Relaxed structures from a DFT study of H on N's site at the threading edge (a-type) dislocation in AlN (P63mc)

They can include metastable forms and reference structures, such as a clean host or a free molecule. Learned potentials proposed many of the starting structures, and made any amorphous part.

The host after the guest has left (340 Al and 340 N atoms), relaxed in r2SCAN:
680
Lattice="26.4386 0 -0.0002 1.6211 26.9622 -0.0001 0 0 9.9566" pbc="T T T"
Al 25.058 16.395 0.006
Al 1.523 16.665 0.005
Al 23.395 18.97 0.033
Al 26.289 19.31 0.028
Al 2.846 19.499 0.008
Al 27.397 22.069 0.006
Al 19.962 22.044 0.051
N 8.982 9.054 1.82
N 19.303 16.429 1.845
N 20.074 21.922 1.83
N 22.186 0.147 1.902
N 18.914 0.184 1.898
N 25.496 0.258 1.901
N 2.382 0.425 1.9
N 15.595 0.357 1.894
N 12.278 0.55 1.895
N 5.7 0.592 1.899
N 8.988 0.655 1.898
N 20.568 2.811 1.895
N 23.806 2.824 1.897
N 0.645 2.933 1.898
N 17.321 2.89 1.895
N 3.962 3.103 1.899
N 14.021 3.064 1.896
N 7.321 3.303 1.901
N 10.67 3.284 1.899
N 19.007 5.505 1.891
N 22.188 5.469 1.891
N 25.378 5.515 1.894
N 2.167 5.646 1.899
N 15.801 5.623 1.895
N 12.521 5.841 1.903
N 5.464 5.865 1.907
N 8.983 6.241 1.931
N 20.659 8.172 1.881
N 23.724 8.173 1.884
N 17.614 8.267 1.88
N 26.777 8.273 1.886
N 3.335 8.466 1.882
N 14.626 8.452 1.877
N 11.752 8.733 1.855
N 6.207 8.754 1.857
N 19.209 10.934 1.871
N 22.192 10.866 1.873
N 25.176 10.934 1.879
N 1.681 11.126 1.882
N 16.27 11.124 1.872
N 4.586 11.374 1.875
N 13.37 11.365 1.869
N 7.484 11.617 1.858
N 10.478 11.612 1.856
N 20.716 13.582 1.857
N 23.665 13.586 1.871
N 17.801 13.791 1.864
N 26.579 13.791 1.883
N 3.051 14.029 1.883
N 14.897 14.032 1.87
N 5.983 14.233 1.874
N 11.973 14.233 1.867
N 8.979 14.303 1.869
N 22.186 16.226 1.855
N 25.046 16.436 1.878
N 1.509 16.689 1.892
N 16.426 16.702 1.863
N 4.462 16.877 1.884
N 13.485 16.884 1.869
N 7.466 16.976 1.878
N 10.488 16.978 1.873
N 23.333 19.066 1.897
N 18.143 19.34 1.863
N 26.269 19.329 1.907
N 2.84 19.507 1.895
N 15.109 19.526 1.868
N 5.898 19.623 1.888
N 12.055 19.635 1.876
N 8.978 19.667 1.882
N 24.087 21.83 1.912
N 16.921 22.092 1.871
N 27.409 22.055 1.908
N 4.194 22.21 1.898
N 13.735 22.248 1.881
N 7.386 22.303 1.892
N 10.561 22.317 1.886
N 22.163 24.41 1.91
N 25.536 24.536 1.911
N 18.778 24.625 1.889
N 2.433 24.724 1.904
N 15.473 24.805 1.887
N 5.722 24.879 1.898
N 12.212 24.935 1.891
N 8.974 24.96 1.894
Al 20.688 15.349 2.449
Al 18.932 1.994 2.473
Al 22.185 1.96 2.476
Al 25.465 2.057 2.478
Al 2.336 2.218 2.478
Al 15.638 2.155 2.473
Al 5.671 2.396 2.477
Al 12.314 2.355 2.473
Al 8.993 2.47 2.474
Al 20.588 4.611 2.476
Al 23.79 4.624 2.478
Al 0.58 4.726 2.48
Al 17.38 4.689 2.475
Al 3.855 4.89 2.482
Al 14.123 4.856 2.478
Al 7.221 5.097 2.498
Al 10.779 5.075 2.5
Al 19.105 7.301 2.478
Al 22.191 7.264 2.479
Al 25.282 7.311 2.482
Al 1.91 7.436 2.485
Al 16.05 7.417 2.479
Al 4.904 7.629 2.486
Al 13.06 7.609 2.482
Al 7.721 7.933 2.493
Al 10.232 7.916 2.489
Al 20.681 9.962 2.476
Al 23.702 9.963 2.48
Al 17.684 10.063 2.474
Al 26.704 10.067 2.483
Al 3.218 10.262 2.482
Al 14.739 10.252 2.473
Al 6.117 10.527 2.476
Al 11.841 10.512 2.471
Al 8.981 10.752 2.472
Al 22.188 12.643 2.474
Al 19.205 12.718 2.468
Al 25.173 12.716 2.482
Al 1.667 12.921 2.483
Al 16.281 12.922 2.468
Al 4.579 13.161 2.48
Al 13.375 13.156 2.47
Al 7.498 13.366 2.479
Al 10.461 13.363 2.475
Al 23.663 15.353 2.476
Al 17.797 15.586 2.458
Al 26.571 15.58 2.488
Al 3.044 15.82 2.486
Al 14.903 15.829 2.468
Al 5.99 16.007 2.482
Al 11.965 16.008 2.473
Al 8.979 16.073 2.477
Al 21.963 17.97 2.492
Al 19.524 18.229 2.461
Al 24.907 18.205 2.48
Al 1.402 18.479 2.494
Al 16.56 18.496 2.45
Al 4.405 18.66 2.484
Al 13.552 18.67 2.466
Al 7.451 18.756 2.478
Al 10.509 18.759 2.472
Al 18.488 21.12 2.451
Al 25.875 21.089 2.484
Al 2.639 21.284 2.482
Al 15.286 21.309 2.459
Al 5.818 21.406 2.478
Al 12.13 21.42 2.467
Al 8.978 21.452 2.473
Al 20.404 23.642 2.46
Al 23.893 23.641 2.475
Al 27.26 23.84 2.483
Al 17.079 23.884 2.455
Al 4.117 23.996 2.479
Al 13.812 24.038 2.465
Al 7.366 24.093 2.475
Al 10.587 24.109 2.471
Al 22.16 26.251 2.473
Al 25.486 26.346 2.475
Al 18.838 26.413 2.472
Al 2.378 26.515 2.478
Al 15.521 26.602 2.467
Al 5.694 26.673 2.476
Al 12.235 26.736 2.47
Al 8.976 26.76 2.473
Al 22.757 20.684 2.666
N 21.489 20.691 4.192
N 7.691 7.839 4.344
N 10.264 7.827 4.343
N 8.98 10.722 4.329
N 20.685 15.319 4.328
N 23.698 15.313 4.349
N 17.784 15.56 4.347
N 25.049 18.144 4.345
N 16.504 18.48 4.34
N 18.931 2.014 4.385
N 22.188 1.982 4.387
N 25.469 2.086 4.387
N 2.338 2.248 4.388
N 15.636 2.179 4.384
N 5.674 2.423 4.391
N 12.308 2.382 4.388
N 8.992 2.493 4.39
N 20.59 4.623 4.38
N 23.791 4.638 4.381
N 0.577 4.745 4.383
N 17.383 4.702 4.38
N 3.85 4.912 4.388
N 14.126 4.874 4.385
N 7.233 5.127 4.394
N 10.758 5.109 4.393
N 19.11 7.298 4.37
N 22.191 7.265 4.372
N 25.278 7.31 4.373
N 1.897 7.428 4.372
N 16.064 7.406 4.367
N 4.873 7.603 4.365
N 13.091 7.582 4.362
N 17.678 10.045 4.362
N 20.679 9.951 4.363
N 23.705 9.953 4.367
N 26.713 10.05 4.37
N 3.225 10.24 4.369
N 14.733 10.23 4.362
N 6.121 10.497 4.356
N 11.837 10.482 4.353
N 22.191 12.627 4.358
N 19.193 12.696 4.353
N 25.192 12.692 4.366
N 1.689 12.894 4.372
N 16.265 12.897 4.358
N 4.596 13.138 4.367
N 13.36 13.132 4.359
N 7.506 13.346 4.354
N 10.453 13.342 4.351
N 26.608 15.54 4.374
N 3.065 15.799 4.376
N 14.89 15.805 4.359
N 6.002 15.992 4.367
N 11.955 15.992 4.359
N 8.979 16.061 4.362
N 22.186 17.905 4.406
N 19.374 18.202 4.407
N 1.447 18.464 4.384
N 4.421 18.652 4.378
N 13.532 18.66 4.36
N 7.454 18.752 4.372
N 10.503 18.755 4.367
N 18.463 21.122 4.363
N 25.906 21.096 4.413
N 2.645 21.294 4.395
N 15.287 21.316 4.371
N 5.818 21.416 4.385
N 12.129 21.427 4.373
N 8.978 21.461 4.378
N 20.427 23.71 4.376
N 23.917 23.665 4.408
N 17.079 23.913 4.373
N 27.262 23.866 4.401
N 4.117 24.02 4.391
N 7.367 24.112 4.385
N 10.587 24.126 4.38
N 13.811 24.058 4.377
N 22.17 26.277 4.393
N 18.838 26.44 4.385
N 25.493 26.383 4.39
N 2.381 26.548 4.391
N 15.516 26.63 4.382
N 5.697 26.701 4.389
N 8.977 26.783 4.386
N 12.232 26.76 4.383
N 23.027 20.645 4.539
Al 12.534 5.847 4.938
Al 5.45 5.874 4.941
Al 8.982 6.297 4.861
Al 8.982 8.994 4.942
Al 22.188 16.167 4.943
Al 19.314 16.411 4.942
Al 16.422 16.684 4.95
Al 18.046 19.346 4.937
Al 18.909 0.207 4.959
Al 22.188 0.179 4.964
Al 25.503 0.296 4.967
Al 15.594 0.379 4.959
Al 2.387 0.459 4.967
Al 5.703 0.618 4.963
Al 12.277 0.572 4.957
Al 8.989 0.675 4.959
Al 20.567 2.831 4.962
Al 23.808 2.849 4.964
Al 17.32 2.91 4.959
Al 0.646 2.962 4.964
Al 3.962 3.131 4.962
Al 14.021 3.086 4.957
Al 7.322 3.329 4.954
Al 10.67 3.31 4.952
Al 19.011 5.514 4.96
Al 22.188 5.48 4.962
Al 25.374 5.528 4.962
Al 15.811 5.632 4.955
Al 2.158 5.658 4.959
Al 20.659 8.17 4.964
Al 23.723 8.171 4.966
Al 17.616 8.26 4.962
Al 26.775 8.266 4.968
Al 3.33 8.449 4.968
Al 14.632 8.435 4.962
Al 6.213 8.717 4.957
Al 11.749 8.697 4.954
Al 19.201 10.921 4.962
Al 22.191 10.855 4.966
Al 25.184 10.917 4.97
Al 1.694 11.102 4.97
Al 16.26 11.105 4.96
Al 4.6 11.349 4.967
Al 13.358 11.341 4.959
Al 7.496 11.587 4.962
Al 10.467 11.582 4.96
Al 20.705 13.567 4.958
Al 23.676 13.559 4.968
Al 17.788 13.773 4.954
Al 26.602 13.755 4.973
Al 3.071 14.002 4.971
Al 14.883 14.008 4.957
Al 5.999 14.212 4.968
Al 11.96 14.212 4.961
Al 8.981 14.287 4.963
Al 25.081 16.379 4.978
Al 1.533 16.662 4.978
Al 4.479 16.86 4.975
Al 13.478 16.868 4.96
Al 7.473 16.965 4.969
Al 10.487 16.967 4.964
Al 23.557 18.912 5.009
Al 20.889 19.047 5.021
Al 26.334 19.303 4.991
Al 2.867 19.5 4.983
Al 15.087 19.519 4.953
Al 5.908 19.621 4.974
Al 12.05 19.632 4.962
Al 8.98 19.667 4.967
Al 20.169 21.905 4.955
Al 24.267 21.915 5.045
Al 16.936 22.114 4.951
Al 27.441 22.077 4.986
Al 4.203 22.228 4.976
Al 7.39 22.316 4.969
Al 10.565 22.328 4.963
Al 13.739 22.259 4.958
Al 22.158 24.447 4.964
Al 18.789 24.631 4.958
Al 25.552 24.594 4.975
Al 2.441 24.76 4.974
Al 15.476 24.826 4.955
Al 5.727 24.904 4.969
Al 8.978 24.979 4.964
Al 12.214 24.953 4.959
N 11.753 8.733 6.833
N 6.208 8.753 6.835
N 8.982 9.053 6.798
N 19.209 10.931 6.848
N 13.371 11.366 6.847
N 7.485 11.616 6.837
N 10.479 11.611 6.834
N 20.715 13.573 6.836
N 23.677 13.562 6.845
N 17.805 13.794 6.844
N 14.9 14.032 6.847
N 11.974 14.233 6.845
N 8.981 14.303 6.847
N 22.205 16.132 6.795
N 19.333 16.421 6.824
N 16.434 16.709 6.844
N 13.486 16.885 6.848
N 23.586 18.977 6.84
N 18.04 19.367 6.816
N 15.078 19.531 6.845
N 20.121 21.918 6.814
N 22.189 0.148 6.881
N 18.917 0.183 6.876
N 25.497 0.26 6.881
N 2.383 0.427 6.878
N 15.594 0.358 6.872
N 5.7 0.593 6.878
N 12.278 0.551 6.873
N 8.988 0.656 6.876
N 20.569 2.811 6.873
N 23.806 2.825 6.875
N 0.645 2.934 6.877
N 17.322 2.889 6.873
N 3.962 3.103 6.877
N 14.021 3.064 6.874
N 7.321 3.304 6.879
N 10.67 3.285 6.877
N 19.007 5.504 6.869
N 22.188 5.468 6.869
N 25.378 5.514 6.873
N 2.168 5.645 6.878
N 15.801 5.623 6.873
N 12.521 5.841 6.882
N 5.464 5.865 6.885
N 8.983 6.241 6.91
N 20.659 8.17 6.859
N 23.725 8.171 6.862
N 17.614 8.267 6.858
N 26.779 8.269 6.864
N 3.337 8.464 6.861
N 14.626 8.452 6.856
N 22.193 10.86 6.851
N 25.18 10.925 6.857
N 1.684 11.121 6.861
N 16.271 11.125 6.852
N 4.587 11.373 6.853
N 26.588 13.777 6.861
N 3.055 14.025 6.862
N 5.985 14.233 6.853
N 25.072 16.411 6.867
N 1.524 16.685 6.87
N 4.47 16.876 6.863
N 7.469 16.976 6.857
N 10.489 16.978 6.852
N 26.355 19.327 6.882
N 2.876 19.511 6.871
N 5.909 19.625 6.865
N 12.046 19.636 6.854
N 8.979 19.668 6.86
N 24.19 21.847 6.938
N 16.917 22.107 6.854
N 27.432 22.059 6.891
N 4.202 22.214 6.878
N 7.388 22.305 6.87
N 10.561 22.319 6.865
N 13.731 22.252 6.86
N 22.174 24.408 6.887
N 25.542 24.544 6.891
N 18.779 24.625 6.87
N 2.437 24.728 6.883
N 15.472 24.809 6.866
N 5.723 24.881 6.877
N 12.212 24.937 6.869
N 8.975 24.962 6.873
N 20.951 19.088 7.006
Al 15.638 2.155 7.45
Al 11.842 10.512 7.449
Al 19.205 12.713 7.448
Al 16.283 12.924 7.448
Al 13.377 13.157 7.448
Al 17.803 15.585 7.443
Al 14.907 15.829 7.444
Al 22.275 17.831 7.37
Al 19.343 18.2 7.364
Al 16.512 18.509 7.445
Al 13.536 18.671 7.446
Al 22.827 20.587 7.363
Al 18.495 21.139 7.369
Al 15.284 21.314 7.43
Al 12.128 21.422 7.445
Al 20.404 23.635 7.409
Al 17.08 23.891 7.43
Al 13.812 24.041 7.442
Al 10.587 24.11 7.449
Al 22.163 26.249 7.448
Al 18.838 26.414 7.44
Al 15.521 26.605 7.444
Al 12.235 26.738 7.448
Al 18.933 1.994 7.45
Al 22.185 1.96 7.454
Al 25.465 2.058 7.457
Al 2.336 2.219 7.457
Al 5.671 2.396 7.455
Al 12.314 2.356 7.451
Al 8.993 2.47 7.453
Al 20.588 4.61 7.454
Al 23.79 4.623 7.456
Al 0.58 4.726 7.459
Al 17.38 4.689 7.453
Al 3.856 4.89 7.46
Al 14.123 4.856 7.456
Al 7.221 5.097 7.476
Al 10.778 5.075 7.478
Al 19.104 7.3 7.456
Al 22.19 7.263 7.457
Al 25.282 7.309 7.46
Al 1.911 7.434 7.464
Al 16.05 7.417 7.458
Al 4.906 7.628 7.465
Al 13.061 7.609 7.46
Al 7.722 7.932 7.471
Al 10.233 7.916 7.467
Al 20.68 9.959 7.454
Al 23.703 9.959 7.458
Al 17.683 10.061 7.453
Al 26.708 10.061 7.462
Al 3.22 10.26 7.461
Al 14.74 10.253 7.452
Al 6.118 10.526 7.455
Al 8.981 10.752 7.45
Al 22.191 12.634 7.451
Al 25.183 12.701 7.462
Al 1.674 12.914 7.463
Al 4.583 13.159 7.459
Al 7.5 13.365 7.457
Al 10.463 13.363 7.454
Al 20.7 15.328 7.451
Al 23.693 15.309 7.464
Al 26.596 15.56 7.468
Al 3.055 15.816 7.465
Al 5.996 16.005 7.461
Al 11.966 16.007 7.451
Al 8.982 16.072 7.456
Al 25.054 18.174 7.512
Al 1.458 18.477 7.475
Al 4.425 18.659 7.465
Al 7.456 18.756 7.458
Al 10.506 18.759 7.452
Al 25.917 21.076 7.486
Al 2.653 21.285 7.464
Al 5.822 21.407 7.457
Al 8.979 21.453 7.452
Al 23.899 23.646 7.474
Al 27.264 23.842 7.463
Al 4.119 23.999 7.458
Al 7.367 24.094 7.454
Al 25.487 26.349 7.459
Al 2.379 26.517 7.458
Al 5.695 26.674 7.455
Al 8.976 26.761 7.452
Al 21.013 19.221 9.04
N 22.193 17.853 9.233
N 19.11 7.299 9.348
N 16.064 7.408 9.346
N 4.872 7.603 9.343
N 13.091 7.584 9.34
N 7.691 7.839 9.322
N 10.264 7.827 9.321
N 17.679 10.048 9.341
N 20.679 9.952 9.342
N 23.705 9.953 9.346
N 26.711 10.052 9.349
N 3.224 10.242 9.348
N 14.735 10.234 9.341
N 6.12 10.498 9.335
N 11.838 10.483 9.331
N 8.98 10.722 9.307
N 22.19 12.627 9.335
N 19.194 12.7 9.332
N 25.189 12.695 9.346
N 16.273 12.908 9.337
N 4.594 13.139 9.346
N 13.363 13.134 9.337
N 7.505 13.346 9.332
N 10.453 13.342 9.329
N 20.689 15.325 9.322
N 23.683 15.317 9.339
N 17.812 15.589 9.326
N 14.899 15.808 9.334
N 5.999 15.993 9.346
N 11.958 15.993 9.337
N 8.979 16.061 9.34
N 19.434 18.257 9.258
N 16.543 18.491 9.343
N 13.544 18.661 9.342
N 10.506 18.755 9.347
N 22.579 20.591 9.259
N 18.479 21.118 9.309
N 15.288 21.314 9.343
N 20.411 23.718 9.344
N 18.931 2.017 9.363
N 22.188 1.979 9.366
N 25.466 2.079 9.366
N 2.336 2.246 9.367
N 15.635 2.184 9.362
N 5.673 2.422 9.37
N 12.308 2.383 9.367
N 8.991 2.493 9.368
N 20.591 4.623 9.358
N 23.79 4.637 9.36
N 0.576 4.743 9.362
N 17.383 4.704 9.359
N 3.85 4.911 9.366
N 14.126 4.876 9.363
N 7.232 5.127 9.373
N 10.758 5.109 9.371
N 22.192 7.265 9.35
N 25.278 7.31 9.352
N 1.896 7.428 9.351
N 1.684 12.899 9.351
N 26.592 15.554 9.353
N 3.057 15.801 9.355
N 24.97 18.184 9.39
N 1.416 18.467 9.369
N 4.409 18.654 9.36
N 7.451 18.753 9.352
N 25.831 21.085 9.402
N 2.622 21.292 9.377
N 5.811 21.415 9.364
N 12.13 21.426 9.351
N 8.976 21.46 9.356
N 23.872 23.635 9.392
N 17.079 23.911 9.354
N 27.249 23.857 9.378
N 4.112 24.017 9.37
N 7.365 24.111 9.364
N 10.586 24.125 9.358
N 13.811 24.057 9.355
N 22.163 26.274 9.371
N 25.483 26.363 9.374
N 2.378 26.542 9.37
N 18.835 26.455 9.358
N 15.516 26.631 9.36
N 5.695 26.7 9.368
N 8.976 26.783 9.365
N 12.232 26.759 9.362
Al 8.982 6.297 9.839
Al 18.909 0.213 9.938
Al 22.185 0.175 9.943
Al 25.497 0.287 9.945
Al 15.589 0.388 9.937
Al 2.384 0.456 9.945
Al 5.702 0.617 9.941
Al 12.276 0.573 9.936
Al 8.989 0.675 9.938
Al 20.568 2.831 9.941
Al 23.807 2.847 9.942
Al 17.319 2.913 9.937
Al 0.644 2.959 9.942
Al 3.961 3.13 9.94
Al 14.02 3.089 9.935
Al 7.321 3.329 9.932
Al 10.669 3.311 9.93
Al 19.011 5.515 9.938
Al 22.188 5.48 9.941
Al 25.374 5.528 9.941
Al 15.811 5.633 9.933
Al 2.157 5.658 9.937
Al 12.533 5.849 9.917
Al 5.45 5.874 9.919
Al 20.659 8.171 9.942
Al 23.723 8.172 9.945
Al 17.617 8.262 9.941
Al 26.775 8.267 9.947
Al 3.33 8.45 9.946
Al 14.633 8.438 9.94
Al 6.212 8.717 9.936
Al 11.75 8.698 9.933
Al 8.982 8.994 9.92
Al 19.202 10.924 9.941
Al 22.191 10.857 9.945
Al 25.183 10.919 9.95
Al 1.692 11.105 9.949
Al 16.263 11.111 9.938
Al 13.359 11.342 9.938
Al 4.599 11.35 9.946
Al 7.496 11.587 9.941
Al 10.467 11.582 9.938
Al 20.706 13.571 9.94
Al 17.799 13.791 9.933
Al 14.886 14.011 9.936
Al 5.998 14.212 9.947
Al 11.962 14.212 9.94
Al 8.981 14.287 9.942
Al 19.347 16.47 9.927
Al 16.43 16.685 9.933
Al 13.483 16.867 9.939
Al 7.472 16.965 9.948
Al 10.489 16.967 9.943
Al 18.123 19.336 9.939
Al 15.105 19.519 9.938
Al 12.056 19.631 9.941
Al 8.98 19.666 9.946
Al 24.048 21.814 9.938
Al 16.917 22.113 9.928
Al 7.387 22.314 9.947
Al 10.564 22.327 9.941
Al 13.739 22.258 9.936
Al 22.15 24.447 9.945
Al 18.765 24.668 9.937
Al 15.471 24.828 9.935
Al 5.724 24.902 9.947
Al 8.977 24.978 9.942
Al 12.213 24.953 9.938
Al 23.671 13.563 9.953
Al 26.595 13.763 9.953
Al 3.069 14.004 9.951
Al 22.178 16.192 9.953
Al 4.474 16.86 9.955
Al 5.901 19.621 9.954
Al 4.191 22.224 9.954
Al 25.53 24.56 9.954
Al 2.432 24.752 9.952
